First-principles data

Within r²SCAN-D4//ωB97X-D3(BJ), gaseous H2CS (name: thioformaldehyde) (remark: not checked against measurements) is found to have a vertical EA of 0.45 eV, an adiabatic EA of 0.72 eV and a vertical detachment energy of the anion of 0.82 eV. Within B2GP-PLYP-D3(BJ)//ωB97X-D3(BJ), gaseous TiMeF (name: fluoro(methyl)titanium) (remark: not checked against measurements; spin-contaminated) is found to have a vertical EA of 0.54 eV, an adiabatic EA of 0.58 eV and a vertical detachment energy of the anion of 0.59 eV. Within r²SCAN-D4//ωB97X-D3(BJ), gaseous CCl2BrI (name: bromodichloroiodomethane) (remark: not checked against measurements) is found to have a vertical EA of 1.06 eV, an adiabatic EA of 2.08 eV and a vertical detachment energy of the anion of 2.76 eV. Within CCSD(T)//ωB97X-D3(BJ), gaseous SiFI3 (name: fluorotriiodosilane) (remark: not checked against measurements) is found to have a vertical EA of 0.37 eV, an adiabatic EA of 1.56 eV and a vertical detachment energy of the anion of 2.54 eV. Within r²SCAN-D4//ωB97X-D3(BJ), gaseous Ir(CO)(N2) (name: carbonyl(dinitrogen)iridium) (remark: not checked against measurements; includes a large, rough spin-orbit shift) is found to have a vertical EA of 1.33 eV, an adiabatic EA of 1.83 eV and a vertical detachment energy of the anion of 2.10 eV. Within B2GP-PLYP-D3(BJ)//ωB97X-D3(BJ), gaseous Co(PF3)3 (name: tris(trifluorophosphine)cobalt) (remark: not checked against measurements; the double hybrid and the other functionals disagree; spin-contaminated) is found to have a vertical EA of 4.05 eV, an adiabatic EA of 5.00 eV and a vertical detachment energy of the anion of 5.77 eV. gaseous Si(O)HBr (name: bromohydridooxosilicon) was studied in CCSD(T)//ωB97X-D3(BJ) (remark: not checked against measurements), where its vertical EA equals 0.17 eV, its adiabatic EA equals 1.37 eV and its vertical detachment energy of the anion equals 2.41 eV. gaseous RuEt(CO) (name: carbonyl(ethyl)ruthenium) was studied in ωB97M-V//ωB97X-D3(BJ) (remark: not checked against measurements; unsure, as CCSD(T) disagrees), where its vertical EA equals 0.61 eV. Within r²SCAN-D4//ωB97X-D3(BJ), gaseous MoCp(CO) (name: carbonyl(cyclopentadienyl)molybdenum) (remark: not checked against measurements; a ground state's spin is unsure) is found to have a vertical EA of 0.74 eV, an adiabatic EA of 0.90 eV and a vertical detachment energy of the anion of 1.21 eV. Within CCSD(T)//ωB97X-D3(BJ), gaseous NiF (name: nickel monofluoride) (remark: not checked against measurements; not a one-electron transition, so may not be a spectrum's first strong band) is found to have a vertical EA of 1.34 eV. gaseous SnMeI (name: iodo(methyl)tin) was studied in PBE0-D3(BJ)//ωB97X-D3(BJ) (remark: not checked against measurements; probably a little low, as the bonds to iodine come out too short), where its vertical EA equals 1.20 eV and its vertical detachment energy of the anion equals 1.41 eV. gaseous W(CO)2(NH3) (name: amminedicarbonyltungsten) was studied in ωB97M-V//ωB97X-D3(BJ) (remark: not checked against measurements; spin-contaminated), where its vertical EA equals 0.69 eV. Within r²SCAN-D4//ωB97X-D3(BJ), gaseous RuI2(CO)3 (name: tricarbonyldiiodoruthenium) (remark: not checked against measurements; probably a little low, as the bonds to iodine come out too short) is found to have a vertical EA of 2.53 eV and a vertical detachment energy of the anion of 3.07 eV. gaseous MoCl5(NH2) (name: amidopentachloromolybdenum) was studied in ωB97M-V//ωB97X-D3(BJ) (remark: not checked against measurements; far from the other functionals), where its vertical EA equals 4.25 eV, its adiabatic EA equals 4.66 eV and its vertical detachment energy of the anion equals 4.86 eV. gaseous CF2ClI (name: chlorodifluoroiodomethane) was studied in ωB97M-V//ωB97X-D3(BJ) (remark: not checked against measurements), where its vertical EA equals 0.14 eV, its adiabatic EA equals 1.40 eV and its vertical detachment energy of the anion equals 2.83 eV. Within CCSD(T)//ωB97X-D3(BJ), gaseous RhO (name: rhodium monoxide) (remark: not checked against measurements; spin-contaminated) is found to have a vertical EA of 1.56 eV, an adiabatic EA of 1.56 eV and a vertical detachment energy of the anion of 1.56 eV. gaseous CrBr4 (name: chromium tetrabromide) was studied in B2GP-PLYP-D3(BJ)//ωB97X-D3(BJ) (remark: not checked against measurements; spin-contaminated), where its vertical EA equals 3.02 eV and its adiabatic EA equals 3.62 eV. Within r²SCAN-D4//ωB97X-D3(BJ), gaseous SiCl2I2 (name: dichlorodiiodosilane) (remark: not checked against measurements) is found to have a vertical EA of 0.42 eV, an adiabatic EA of 1.70 eV and a vertical detachment energy of the anion of 2.78 eV. gaseous Si(SiH3)2 (name: bis(silyl)silicon) was studied in CCSD(T)//ωB97X-D3(BJ) (remark: not checked against measurements), where its vertical EA equals 1.77 eV, its adiabatic EA equals 2.04 eV and its vertical detachment energy of the anion equals 2.22 eV. Within r²SCAN-D4//ωB97X-D3(BJ), gaseous Ge(O)H2 (name: dihydridooxogermanium) (remark: not checked against measurements) is found to have a vertical EA of 0.64 eV, an adiabatic EA of 1.21 eV and a vertical detachment energy of the anion of 1.97 eV. Within CCSD(T)//ωB97X-D3(BJ), gaseous RuHCl3 (name: trichlorohydridoruthenium) (remark: not checked against measurements; a ground state's spin is unsure; spin-contaminated) is found to have a vertical EA of 2.68 eV. Within r²SCAN-D4//ωB97X-D3(BJ), gaseous RuI(CO)4 (name: tetracarbonyliodoruthenium) (remark: not checked against measurements; probably a little low, as the bonds to iodine come out too short) is found to have a vertical EA of 2.31 eV and a vertical detachment energy of the anion of 3.22 eV. gaseous RuI2(CO)2 (name: dicarbonyldiiodoruthenium) was studied in PBE0-D3(BJ)//ωB97X-D3(BJ) (remark: not checked against measurements; probably a little low, as the bonds to iodine come out too short), where its vertical EA equals 2.31 eV and its vertical detachment energy of the anion equals 4.00 eV. Within CCSD(T)//ωB97X-D3(BJ), gaseous NbMe2 (name: dimethylniobium) (remark: not checked against measurements; spin-contaminated) is found to have a vertical EA of 0.61 eV.